First-principles data

rev-vdW-DF2 gives the band of the Si-O stretch of OH bonded to Si (mixed with the motion of the slab's own bonds; the higher in wavenumber of 2 such; one mode per cell) at the reacting site before the step O-H* + O-Si(nPr)Cl2* → (O)2Si(nPr)Cl* + HCl (earlier: Si(nPr)Cl3 binds at O-H and loses Cl as HCl) on amorphous SiO₂ with 4.1 OH/nm² (lateral cell size 1.5 nm²) (remark: not checked against measurements; one small patch, and a learned potential made the glass) an IR intensity per cell with the field normal to the surface of 140 km/mol.
r²SCAN+rVV10 predicts that the band of the symmetric N-H stretch of weakly hydrogen-bonded NH2 bonded to Si (2 modes per cell) at the reacting site after the step N-H* + SiPh(OMe)3 → N-SiPh(OMe)2* + MeOH on β-Si₃N₄(0001) with 6.0 NH₂/nm² and 6.0 NH/nm² (lateral cell size 1.5 nm²) (remark: not checked against measurements; the product may have lower forms) has an IR intensity per cell with the field normal to the surface of 14 km/mol.
GGA-PBEsol gives the band of the Si-H stretch of SiH bonded to three Si (2 modes per cell) beside the reacting site before the step AsH3(g) → AsH2* + H* (at two bonded surface atoms (bare Si and bare Si)) on otherwise H-saturated Si(110) surface (lateral cell size 1.3 nm²) (remark: not checked against measurements; rough, from few k-points) an absolute IR intensity A per cell (E ∥ surface, both directions summed) of 160 km/mol.
GGA-PBEsol gives the band of the W-F stretch of F bonded to W (the 2nd highest in wavenumber of 3 such; one mode per cell) at the reacting site before the step O-WF5* + H2O → O-WF4(OH)* + HF (earlier: WF6 binds at O-H and loses F as HF) on amorphous InGaZnO₄ with 6.9 OH/nm² (lateral cell size 1.2 nm²) (remark: not checked against measurements; one small patch, and a learned potential made the glass) an IR intensity per cell with the field normal to the surface of 21 km/mol.